First-principles data

crystal, space group, system, functional, remark, result
P on Si's site with added H near the interface of pseudomorphic Si0.5Ge0.5 on Si(001), -, 3.4 Å into the Si from interface 1, HSE06 hybrid DFT, one site in one model; the passivant doesn't stay bonded at the defect; its depth differs with its charge; not checked against measurements, "binding energy relative to an isolated H atom (positive if bound) with the Fermi level at the valence band maximum of Si0.5Ge0.5 0.93 eV; energy cost of removing the bound H as a free atom with EF at mid-gap of Si0.5Ge0.5 1.30 eV; E_bind(H) (isolated-atom reference, exothermic positive, EF = E_CBM of Si0.5Ge0.5) 1.66 eV"
ruthenium monosilicide (RuSi), Pm-3m, "platinum diffusing by the vacancy mechanism, Ru-site substitutional–vacancy pair, vacancy also on the Ru site", r2SCAN meta-GGA, -, Bader charge on Pt at the saddle point -1.32 e; m_Pt at the TS 0 μB; V_rel (saddle point) 5.8 Å^3; minimum Pt-Si distance at the transition state 2.53 Å; minimum Pt-Ru distance at the transition state 2.85 Å
a Si dangling bond (backed by three Si) with added OH near the interface of SiO2 on Si0.75Ge0.25(001) strained to Si, -, 0.8 Å into the Si0.75Ge0.25 from interface 2, r2SCAN meta-GGA, "one site in one model; the site was built around H, so may be tight; a lower structure may be missing; its depth differs with its charge; not checked against measurements", "Eb (positive if bound) relative to an isolated OH radical at fixed charge 0 4.54 eV; ΔEb (positive if bound) relative to a free OH radical for EF = E_VBM(Si0.75Ge0.25) 4.54 eV; OH binding energy vs. the free radical, positive when bound, EF at Si0.75Ge0.25 mid-gap 4.54 eV; ΔEb (positive if bound) relative to a free OH radical for EF = E_CBM(Si0.75Ge0.25) 4.41 eV"
P diffusion into the W(110) surface, -, "1.8 P·nm⁻², most stable surface site → most stable 2.15–4.3 Å subsurface site", BEEF-vdW on rescaled rev-vdW-DF2 geometries, not checked against measurements; the saddle leads to a state with a displaced host atom, "energy barrier for the entire pathway, neglecting zero-point vibrational energy 8.47 eV"
4H-carborundum, P6_3mc, "interstitial ruthenium atom, 4H polytype, charge +1, spin 1/2, about Cs symmetry, nucleus: Si with 4 C at 1.84 to 1.88 Å, 4.01 Å from the atom with the most spin", PBEsol on HSE06 geometries, the isotropic part lacks core polarization, ²⁹Si isotropic hyperfine coupling constant -53.2 MHz; anisotropic ²⁹Si hyperfine constant b (A∥ = a + 2b) -5.23 MHz
the reaction SiH3CH3* → CH3* + SiH3* on Si-terminated NiSi2(111) precovered with 5.2 CH2CHCH2 per nm², -, 1.15 nm² cell, harmonic transition-state theory on RPBE//rev-vdW-DF2, "the surface itself rearranges; the layer has a lower arrangement that the search missed; the barrier may be too high, as the path starts above the reactants' lowest state; the layer rearranges into a higher form than its reference, and a lower one may exist; the search may have missed a lower arrangement of the layer", base-10 logarithm of the per-site reverse rate constant in s⁻¹ at 300 °C and unit coverages -14.9
adsorbate-free Pd(111) surface, -, "ordered monolayer of the phosphonic acid C4H11O3P (R-PO(OH)2 → RPO3H* + ½ H2, R = butyl), Γ = 5.09 molecules nm⁻², 1/cell", optB88-vdW on rev-vdW-DF2 geometries, not checked against measurements; r2SCAN+rVV10's magnetism here may be an artefact; noisy by about 0.05 eV, work function of the unfunctionalized surface 5.59 eV
"hydroxylated anatase TiO2(001), with 4.7 terminal OH per nm²", -, "reaction O-H* + SiH2Cl2 → O-SiH2Cl* + HCl (first ligand exchange), 1.28 nm² cell", r²SCAN+rVV10, a more strongly bound state lies off this path, ZPE(adsorbed state before reaction) − ZPE(separated reactants) 0.02 eV
"hydroxylated α-Al2O3(1-102), with 4.1 terminal OH and 4.1 bridging OH per nm², after adsorbing 3.3 HCl per nm²", -, 1.22 nm² surface cell, HSE06//r²SCAN+rVV10, the starting surface has a lower form, "valence-band maximum (VBM) of the upper half-slab on the absolute vacuum scale -7.77 eV; lowest unoccupied state in the upper half of the slab, referenced to the vacuum level -1.30 eV"
polar orthorhombic Pca2₁ HfO2 with La on an Hf site paired with a vacant O site at the 180° domain wall on (100), -, "tetragonal component reversed, polar layers kept in register, charge +1, sites (0, 0, 0) and (-0.25, -0.25, 0.25) in fractional coordinates of the non-polar parent cell, O site coordination 3, 51 Å² of wall for each defect, switching path with O crossing the cation plane", LDA on r²SCAN+rVV10 geometries, not checked against measurements, "domain-wall motion barrier without the defect, for the same wall area 0.124 eV"
Si32C16O48H32 supercell representing OSG (SiCOH) with one CH2 bridge per three oxygen bridges, -, "reaction Si-O + H2S → Si-SH + H-O of one molecule with one Si-O bond, initial state with the molecule next to one representative site: d(Si–O) = 1.63 Å, ∠Si–O–Si = 144°, attacked Si neighbors 4 O, leaving O neighbors 2 Si", r²SCAN+rVV10, the glass is a bond-switching model, Bader charge on the attacked Si atom 3.28 e; net atomic charge of the leaving O from Bader analysis -1.64 e; QTAIM charge of the molecule's S atom 0.02 e; net atomic charge of the transferred H from Bader analysis -0.01 e
F⁻-induced Si–Si bond scission in the silicon model cluster Si(SiH3)(OH)2–SiH3 in water, -, "1 explicit waters beyond the reactants, c(etchant) = 1 mol/L, associative", r²SCAN-D4/SMD//B3LYP-D4, "this method missed its lab check; with so few waters the separated reactants lie too high, so the etchant seems too reactive", Gibbs energy ΔG of the post-reactive complex relative to the reactants at infinite separation (25 °C) -116.0 kJ mol⁻¹
amorphous In-Zn oxide (In:Zn = 5:1), -, "O atom (bonded to 4 In; 2.99 Å from the defect) at an O vacancy holding two H (charge 0; as two H on metals; the missing O was bonded to 3 In; nearest metals In at 2.0 Å, In at 2.3 Å, In at 2.5 Å, Zn at 2.9 Å and In at 3.4 Å)", LAK on r²SCAN geometries, such values missed their lab check; a learned potential made the glass, nuclear quadrupole coupling constant C_Q of ¹⁷O 1.70 MHz
"Si(100)-2×1 surface saturated with H–Si–Si–OH dimers, all oriented the same way within a row", -, "O atom (bonded to 2 Si of the surface) of reacted SOCl2 (split into Cl2S (with no bond to the surface) and O (on Si)), coverage 0.85 × 10¹⁴ cm⁻²", HSE06 ΔSCF on r²SCAN+rVV10 geometries, "not checked against measurements; the surface is metastable, as it has a lower form; other products may be lower", O 1s binding energy shift relative to O bonded to S in gas-phase SOCl2 -3.41 eV
cubic boron monoarsenide, -, "interstitial hydrogen atom paired with beryllium replacing boron, ground-state configuration in each charge state", r2SCAN meta-GGA, the pair may not be bound; not checked against measurements, "lowest principal elastic dipole moment at charge -2 and EF = Ev (positive sign: defect expands the lattice) 7.6 eV; intermediate principal value of the elastic dipole tensor (positive = expansive) for charge state -2, Fermi level at the VBM 8.8 eV; maximum eigenvalue of the elastic dipole tensor Pij for q = -2 and EF = E_VBM (positive = expansive) 15.4 eV"
titanium monosilicide (TiSi), Pnma, "interstitial iodine atom, lowest-energy site, I referenced to HI with H2 as by-product", r²SCAN+rVV10 on rescaled r²SCAN geometries, "not checked against measurements; the lowest interstitial has a host atom off its site, which may take a high barrier to reach; in the undisturbed crystal it would dissolve less, bind to vacancies much more strongly and perhaps move faster; the small cell strains the interstitial, raising its energy", heat of solution without zero-point correction 8.13 eV; heat of solution with the ZPE correction calculated in r2SCAN 8.15 eV
reaction Ir(MeCp)* + O* → Ir* + cyclo[C(CH3)CH(O)CHCHCH]* on Ir(100), -, -, harmonic transition-state theory on optB88-vdW//rev-vdW-DF2, "the same calculation in rev-vdW-DF2 missed its lab check on barriers; the saddle is only one stage's, and another may be higher; DFT didn't follow the whole path", "lg(kf/s⁻¹) at 200 °C, site-normalised, unit coverages -14.1; lg(kf/s⁻¹) at 300 °C, site-normalised, unit coverages -9.6; lg(kf/s⁻¹) at 400 °C, site-normalised, unit coverages -6.5; base-10 logarithm of the per-site reverse rate constant in s⁻¹ at 300 °C and unit coverages -1.5"
amorphous InGaZnO_x (In/Ga/Zn molar ratio 1/2/1), -, "Zn atom (bonded to 4 O; 3.16 Å from the defect) at interstitial H (charge -1; as H on metal; nearest metals Ga at 1.6 Å, Zn at 2.1 Å, In at 2.8 Å, Zn at 3.0 Å and Zn at 3.2 Å)", r2SCAN meta-GGA, such values missed their lab check; a learned potential made the glass; usually not the lowest form at this charge, ⁶⁷Zn NMR quadrupolar coupling parameter C_Q 30.0 MHz; EFG asymmetry parameter η 0.51
niobium metal (Nb), Im-3m, "self-supporting film (orientation (110), thickness 0.7 nm), 3 atomic layers thick, top surface covered by an ordered oxygen overlayer at 6.4 atoms nm⁻²", PBEsol on rescaled r²SCAN geometries, -, Fermi-level DOS normalized per conductor atom 1.37 states/(eV atom)
polar orthorhombic hafnium dioxide, Pca2_1, "zirconium replacing hafnium paired with titanium replacing hafnium, charge -1, spin 1/2, about C1 symmetry, nucleus: O with 2 Hf at 2.01 to 2.10 Å and 1 Ti at 2.11 Å, 2.11 Å from the atom with the most spin", DD-PBE0 on HSE06 geometries, the electron may be partly the host's own, ¹⁷O hyperfine coupling (Axx + Ayy + Azz)/3 2.99 MHz; ¹⁷O anisotropic HFCC A_aniso (A∥ = A_iso + 2A_aniso) -1.42 MHz; ¹⁷O quadrupole coupling constant 1.76 MHz; Voronoi atomic spin population ρ 0.011 electrons
wurtzite AlN, P63mc, "Ca on Al's site next to Zn on Al's site, charge 0, spin 1, about C1 symmetry, nucleus: N with 3 Al at 1.90 to 1.94 Å and 1 Ca at 2.23 Å, with the most spin", HSE06 hybrid DFT, -, spin-up minus spin-down p occupation in the atom's PAW sphere 0.492 electrons
gaseous ReF2, -, name: rhenium difluoride, binary-encounter-Bethe (BEB) theory on G0W0 levels//ωB97X-D3(BJ), not checked against measurements, ⟨σ_ion v⟩ for Maxwellian electrons at kT_e = 2 eV 1.6e-16 m³/s; ⟨σ_ion v⟩ for Maxwellian electrons at kT_e = 3 eV 1.4e-15 m³/s; ⟨σ_ion v⟩ for Maxwellian electrons at kT_e = 5 eV 9.4e-15 m³/s; ⟨σ_ion v⟩ for Maxwellian electrons at kT_e = 10 eV 5.1e-14 m³/s
"AbbA BaaB Ga2SSe homobilayer of GaSe-type layers, sequence S-Ga-Ga-Se / Se-Ga-Ga-S from the bottom up", -, "bottom-up stacking notation, uppercase anions", optB86b-vdW, not checked against measurements, Ev vs. top-surface vacuum level -6.006 eV; CBM vs. vacuum (top surface) -4.291 eV
reactant complex of the gas-phase protolysis TiCpCl3 + N2H4 → Ti(NH2NH)CpCl2 + HCl, -, calculated as a singlet, ωB97X-D3(BJ), -, d(Ti–Cl) for the bond broken by the reaction 2.44 Å; Ti–Cl Mayer BO (bond cleaved in the reaction) 0.82; d(H–N) for the bond broken by the reaction 1.01 Å; H–N Mayer BO (bond cleaved in the reaction) 0.92; d(Ti–N) for the bond formed by the reaction 2.14 Å; bond order (Mayer) of the Ti–N bond formed on going from reactants to products 1.02
"ZnO (wurtzite), Sn content 2.08% of cation sites, compensating cation vacancies 2.08% of cation sites", -, "cell and ions relaxed to zero stress, single Zn46SnO48 SQS cell", HSE06 hybrid DFT, not checked against measurements, vL along c at constant D 6.15 km/s
non-crystalline In-Ga oxide of metal composition In:Ga = 1:1, -, "O atom (bonded to 2 In and 1 Ga at 1.86 to 2.12 Å), undefected host, quenched structure no. 8", LAK on r²SCAN geometries, such values missed their lab check; a learned potential made the glass, nuclear quadrupole coupling constant C_Q of ¹⁷O 3.34 MHz
P21/c monoclinic phase of ZrO2 with Ti dopants occupying 12.5% of cation sites, -, "εxx = εyy = -2% referred to the polar phase's (001) plane, this phase's own lowest-energy orientation, one SQS realization, Zr28Ti4O64", DFT (PBEsol), not checked against measurements, energy referenced to the polar Pca21 film -50.0 meV per formula unit
non-crystalline In-Zn oxide of metal composition In:Zn = 1:5, -, "O atom (bonded to 4 Zn; 2.70 Å from the defect) at an O vacancy holding one H (charge -1; as H on metal; the missing O was bonded to 2 In and 1 Zn; nearest metals In at 1.7 Å, Zn at 1.8 Å, In at 2.6 Å, Zn at 2.8 Å and In at 3.0 Å)", r2SCAN meta-GGA, "not checked against measurements; a learned potential made the glass; it may ionize in a larger cell; metals trap two of the electrons, and in HSE06 such forms are almost never as stable as charge +1; without the cell's charged background, about 0.2 eV higher per unit of positive charge; with the core hole its sign may differ", initial-state O 1s core-level binding energy shift relative to the O average in the defect-free film -0.01 eV; initial-state oxygen 1s core-electron binding energy minus that of the same atom without the defect 0.10 eV
Hf0.5Zr0.5O2 in the tetragonal P42/nmc phase with 12.5% aluminum and 6.25% molybdenum substitution on the cation sublattice, -, "cell and ions relaxed to zero stress, single Hf13Zr13Al4Mo2O64 SQS cell", DFT (PBEsol), "the same calculation in r2SCAN+rVV10 missed its lab check; the tetragonal cell is distorted, and is tetragonal only on average", relative energy (polar Pca2_1 phase = 0) -43.4 meV per formula unit
gas-phase release of a singly charged chlorine cation from GaCl2(NiPr2)⁺ to form GaCl(NiPr2), -, -, ωB97M-V//ωB97X-D3(BJ), not checked against measurements; the ion is at best metastable, dissociation energy at 0 K 9.48 eV
non-crystalline In-Ga oxide of metal composition In:Ga = 1:2, -, "O atom (bonded to 4 In at 2.12 to 2.23 Å), undefected host, quenched structure no. 4", LAK on r²SCAN geometries, such values missed their lab check; a learned potential made the glass, nuclear quadrupole coupling constant C_Q of ¹⁷O 2.04 MHz
indiffusion of atomic fluorine at the aluminum/ruthenium-terminated RuAl(110) surface, -, "5.3 fluorine adatoms per square nanometer (4 per cell), all left on the surface but the most weakly bound, which moves from its best surface site to its best buried site no deeper than 2.15 Å", r²SCAN+rVV10 on rescaled rev-vdW-DF2 geometries, not checked against measurements; the slab may have a lower magnetic state, "energy barrier for the entire pathway, neglecting zero-point vibrational energy 4.37 eV"